When an O atom (neighbours Ga at 1.86 Å (which has 4 O), Zn at 1.91 Å (4 O), In at 2.11 Å (5 O)) in amorphous InGaZnO_x (In/Ga/Zn molar ratio 2/3/1) (defect-free quenched configuration #7, spectral broadening 1 eV, measured ZnO peak used as the energy calibration standard) is calculated with LAK with a full core hole on r2SCAN geometries (remark: not checked against measurements; a learned potential made the glass), the maximum cross-section σ_max of the 1st of 3 O K-edge absorption peaks is 1.08 Mb, the X-ray absorption cross-section σ at the 2nd of 3 O K-edge peaks is 0.86 Mb and the O K-edge NEXAFS cross section at the 3rd of 3 maxima is 0.47 Mb.
We ran LAK with a full core hole on r2SCAN geometries on an O atom (neighbours Zn at 1.83 Å (which has 4 O), Zn at 1.90 Å (4 O), Zn at 1.90 Å (4 O); 3.15 Å from the defect) at an O vacancy (charge 0; the missing O was bonded to 4 Zn; nearest metals Zn at 1.4 Å, Zn at 1.9 Å, Zn at 1.9 Å, Ga at 3.3 Å and Zn at 3.5 Å) in amorphous gallium-zinc oxide (1:5 Ga:Zn) (convolved with a 1 eV broadening function, energies calibrated on the observed peak of ZnO) (remark: not checked against measurements; a learned potential made the glass) and found that its maximum cross-section σ_max of the 1st of 3 O K-edge absorption peaks is 0.72 Mb, its X-ray absorption cross-section σ at the 2nd of 3 O K-edge peaks is 0.95 Mb and its O K-edge NEXAFS cross section at the 3rd of 3 maxima is 0.42 Mb.
We ran r2SCAN with half a core hole on an O atom (neighbours Ga at 1.88 Å (which has 4 O), Ga at 1.91 Å (4 O), In at 2.29 Å (5 O); 2.28 Å from the defect) at an O vacancy (charge +2; the missing O was bonded to 2 In and 1 Ga; nearest metals In at 1.9 Å, In at 2.5 Å, Ga at 2.7 Å, Ga at 3.4 Å and In at 3.8 Å) in amorphous InGaZnO4 with a low mass density of 4.75 g cm⁻³ (convolved with a 1 eV broadening function, energies calibrated on the observed peak of ZnO) (remark: not checked against measurements; a learned potential made the glass) and found that its maximum cross-section σ_max of the 1st of 2 O K-edge absorption peaks is 1.20 Mb and its X-ray absorption cross-section σ at the 2nd of 2 O K-edge peaks is 0.94 Mb.
We ran r2SCAN with a full core hole on an O atom (of a hydroxyl; neighbours Ga at 1.88 Å (which has 4 O), Zn at 1.96 Å (4 O); H at 0.993 Å; 0.99 Å from the defect) at interstitial H (charge +1; as a hydroxyl; nearest metals Zn at 2.4 Å, Ga at 2.4 Å, Zn at 2.5 Å, Zn at 2.7 Å and Ga at 2.9 Å) in amorphous gallium-zinc oxide (1:2 Ga:Zn) (convolved with a 1 eV broadening function, energies calibrated on the observed peak of ZnO) (remark: not checked against measurements; a learned potential made the glass) and found that its maximum cross-section σ_max of the 1st of 2 O K-edge absorption peaks is 0.85 Mb and its X-ray absorption cross-section σ at the 2nd of 2 O K-edge peaks is 1.64 Mb.